compound & symmetry & method & result \\
\hline
ordered TiI2.5Br0.5 & Amm2, #38 & r2SCAN+U+rVV10 & formation enthalpy -0.99 eV/atom \\
Sm2NBr2Cl & C2/m, #12 & r2SCAN+rVV10 & Cl 3p PDOS per atom integrated over occupied states 5.4; chlorine 3p band centre (filled states only, valence band top at zero) -3.85 eV \\
CaPt2Al3 & C2/m, #12 & r2SCAN & real part ε1 of the complex permittivity for 633 nm light -12; optical dielectric constant (imaginary part, 633 nm) 14 \\
BaHo2CoO5 & Pnma, #62 & r2SCAN+U & O 2p PDOS per atom integrated over occupied states 5.1; oxygen 2p band centre (filled states only, valence band top at zero) -2.47 eV \\
CoNi2AuN & P4/mmm, #123 & r2SCAN & ε2^inter(0.5 eV) 50; ε2^inter(0.75 eV) 30; ε2^inter(1 eV) 28; ε2^inter(1.25 eV) 22; ε2^inter(1.5 eV) 17; ε2^inter(2 eV) 16 \\
CuGeSiP3 & Cm, #8 & r2SCAN & reflectivity at 450 nm 44 %; reflectivity at 550 nm 43 %; reflectivity at 633 nm 40 %; reflectivity at 650 nm 40 % \\
Y5Sb4Te & I4/m, #87 & r2SCAN+rVV10 & Y 4d PDOS per atom integrated over occupied states 2.0; Sb 5s PDOS per atom integrated over occupied states 1.5; EF-referenced center of mass of the occupied Sb 5s partial DOS -9.67 eV; Sb 5p PDOS per atom integrated over occupied states 3.9; EF-referenced center of mass of the occupied Sb 5p partial DOS -2.78 eV; Te 5s PDOS per atom integrated over occupied states 1.6 \\
BaSrNbWO6 & F-43m, #216 & HSE06 & computed Eg (direct) 0.88 eV \\
Mn2FeV3(PO4)6 & P1, #1 & r2SCAN+U & P 3p PDOS per atom integrated over occupied states 1.0; phosphorus 3p band centre (filled states only, valence band top at zero) -6.80 eV; O 2p PDOS per atom integrated over occupied states 5.0; oxygen 2p band centre (filled states only, valence band top at zero) -4.60 eV \\
Li2AcPO & Cmcm, #63 & r2SCAN & atomic volume 16.1 A^3/atom \\
LaPdCu2Ga2 & Cmmm, #65 & r2SCAN & ρλ along the worst axis 15.9 ×10⁻¹⁶ Ω m² \\
KFePdF6 & P312, #149 & r2SCAN+U & net magnetization 0.24 T \\
V2WMn & P4/mmm & r2SCAN & atomic volume 13.9 A^3/atom \\
Ta5NbMn4 & P4/mmm & r2SCAN & elastic tensor component C11 435 GPa; elastic tensor component C12 134 GPa; elastic tensor component C13 154 GPa; elastic tensor component C33 369 GPa; elastic tensor component C44 95.1 GPa; elastic tensor component C66 79.6 GPa \\
FrCeCdTe3 & Cmcm, #63 & r2SCAN+rVV10 & tellurium 5s band centre (filled states only, valence band top at zero) -10.82 eV; Te 5p PDOS per atom integrated over occupied states 4.8; tellurium 5p band centre (filled states only, valence band top at zero) -2.14 eV \\
ammonium squarate & P2_1/c, #14 & r2SCAN+rVV10 & formation enthalpy -0.60 eV/atom \\